DFT results

Ti₄Mn₃Fe (I4/mmm), ordered, space group I4/mmm, 42% unlike pairs; mBEEF (remark: doubtful: it includes the strain energy of another functional's geometry); E − E(P4/mmm ordering) -2.144 meV per atom